Computed values

Crystal, Case, Theory, Remark, 298 K enthalpy referenced to the isolated reactants [kJ mol⁻¹]
pre-reactive complex in the gas-phase reaction of WBr5 with HN(CH3)2 forming W(N(CH3)2)Br4 and HBr, S = 1/2, ωB97M-V//ωB97X-D3(BJ), not checked against measurements; strong spin-orbit coupling is left out, -123.9
product complex of the gas-phase ligand exchange Rh(Me-amd)(CO)2 + Si2H6 → RhH(CO)2 + CH3NC(CH3)N(CH3)SiH2SiH3, "singlet; Me-amd: N,N'-dimethylacetamidinate", r²SCAN-D4//ωB97X-D3(BJ), not checked against measurements, -33.6
reactant complex (RC) for the ligand-exchange reaction RuCl2(CO)3 + Al(CH3)3 → Ru(CH3)Cl(CO)3 + Al(CH3)2Cl in the gas phase, singlet spin state, PBE0-D3(BJ)//ωB97X-D3(BJ), not checked against measurements, -51.2
reactant complex of the gas-phase protolysis Ni(Me-amd)2 + HCOOH → Ni(Me-amd)(HCOO) + HMe-amd, "singlet; HMe-amd: N,N'-dimethylacetamidine, Me-amd: N,N'-dimethylacetamidinate", PBE0-D3(BJ)//ωB97X-D3(BJ), not checked against measurements, -55.0
product complex of the gas-phase ligand exchange AlH(CH3)2 + Al(N(CH3)2)3 → Al(N(CH3)2)(CH3)2 + AlH(N(CH3)2)2, singlet spin state, PBE0-D3(BJ)//ωB97X-D3(BJ), not checked against measurements, -247.0
the reactant complex of the gas-phase ligand exchange WH2Cl3 + AlH3 → WH3Cl2 + AlH2Cl, doublet, PBE0-D3(BJ)//ωB97X-D3(BJ), not checked against measurements; a structure keeps a stray imaginary mode; strong spin-orbit coupling is left out, -124.2
the product complex of the gas-phase ligand exchange Ta(CH3O)5 + AlCl3 → Ta(CH3O)4Cl + Al(CH3O)Cl2, singlet, ωB97M-V//ωB97X-D3(BJ), not checked against measurements, -254.5
"reactant-side complex (gas-phase insertion, SiH3N(CH3)2 + SiHCl → CH3N(CH3)SiH2SiH2Cl)", singlet spin state, r²SCAN-D4//ωB97X-D3(BJ), not checked against measurements, -114.2
post-reactive complex in the gas-phase reaction of Ni(CH2CHCH2)2 with HBr to give Ni(CH2CHCH2)Br and CH3CHCH2, singlet spin state, PBE0-D3(BJ)//ωB97X-D3(BJ), not checked against measurements, -127.5
"reactant-side complex (gas-phase protolysis, Al(CH3O)2Cl + CH3OH → Al(CH3O)3 + HCl)", singlet spin state, PBE0-D3(BJ)//ωB97X-D3(BJ), not checked against measurements, -108.1
an intermediate of the gas-phase oxidative addition Rh(MeCp) + SiHCl3 → RhH(SiCl3)(MeCp), "triplet, with both the old and the new bonds", PBE0-D3(BJ)//ωB97X-D3(BJ), not checked against measurements, -152.1
reactant complex (RC) for the ligand-exchange reaction TaH2I3 + AlH3 → TaH3I2 + AlH2I in the gas phase, singlet spin state, PW6B95-D3(BJ)//ωB97X-D3(BJ), not checked against measurements, -147.3
"reactant-side complex (gas-phase oxidative addition, NiCl2 + HBr → NiHBrCl2)", 2S+1 = 3, ωB97M-V//ωB97X-D3(BJ), not checked against measurements, -38.3
the reactant complex of the gas-phase protolysis Ta(CH3O)2(OH)3 + H2O → Ta(CH3O)(OH)4 + CH3OH, singlet, ωB97M-V//ωB97X-D3(BJ), not checked against measurements, -43.4
post-reaction complex of the ligand exchange RuOF4 + TiCl4 → RuOClF3 + TiCl3F in the gas phase, singlet spin state, PW6B95-D3(BJ)//ωB97X-D3(BJ), not checked against measurements, -82.0
the reactant complex of the gas-phase protolysis ScBr3 + (CH3)3CNH2 → Sc((CH3)3CNH)Br2 + HBr, singlet, ωB97M-V//ωB97X-D3(BJ), not checked against measurements, -176.0
"reactant-side complex (gas-phase protolysis, MoI4 + CH3OH → Mo(CH3O)I3 + HI)", 2S+1 = 3, PW6B95-D3(BJ)//ωB97X-D3(BJ), not checked against measurements, -55.0
"reactant-side complex (gas-phase protolysis, GeCl2(OH)2 + H2O → GeCl(OH)3 + HCl)", singlet spin state, PW6B95-D3(BJ)//ωB97X-D3(BJ), not checked against measurements, -29.5
"reaction intermediate of TaBr5 + TiCl4 → TaBr4Cl + TiBrCl3 (ligand exchange, gas phase)", "singlet, with both the reactant and the product bonds", ωB97M-V//ωB97X-D3(BJ), not checked against measurements, -34.3
"reaction intermediate of MoOCl3 + Al(C2H5)3 → MoO(C2H5)Cl2 + Al(C2H5)2Cl (ligand exchange, gas phase)", "doublet, with both the old and the new bonds, off the path", ωB97M-V//ωB97X-D3(BJ), not checked against measurements, -114.6
product complex of the gas-phase protolysis Co(acac)2 + HI → Co(acac)I + Hacac, "quartet; Hacac: acetylacetone (enol), acac: acetylacetonate", r²SCAN-D4//ωB97X-D3(BJ), not checked against measurements, -70.8
reactant complex of the gas-phase ligand exchange Ti(N(CH3)2)2Cl2 + BH3 → TiH(N(CH3)2)2Cl + BH2Cl, singlet spin state, PBE0-D3(BJ)//ωB97X-D3(BJ), not checked against measurements, -40.6
"reactant-side complex (gas-phase protolysis, Al(CH3O)2F + CH3OH → Al(CH3O)3 + HF)", singlet spin state, ωB97M-V//ωB97X-D3(BJ), not checked against measurements, -111.6